- the gas-phase reaction Ru(MeCp)(dmpd) + H2 → Ru(MeCp)H + Hdmpd, dmpd: 2,4-dimethylpentadienyl: PBE0-D3(BJ) imaginary frequency of the transition state (absolute value) 1627 cm⁻¹, internuclear distance of the partially broken H-H bond in the activated complex 1.029 angstrom, breaking Ru-C bond length in the transition state 3.430 angstrom, dTS(C-H), forming bond 1.458 angstrom, dTS(Ru-H), forming bond 1.712 angstrom